Calculated properties

crystal	space group	theory	remark	excess enthalpy over a mechanical mixture of P42/mmc NiO and P42/mmc NiSe [meV per atom]
Ni4Se3O	I-42m	HISS	doubtful: the cell and its end members may not have kept one structure	197.9
Ni2SeO	Fmmm	r2SCAN meta-GGA	doubtful: the cell and its end members may not have kept one structure	296.6